Simulation summary

With RPBE, we obtain for L10-ordered MnIr (pH: 0) an electrode potential for OH adsorption calculated with RPBE of -0.15 V and an electrosorption valence for OH adsorption with the RPBE functional of -1.2.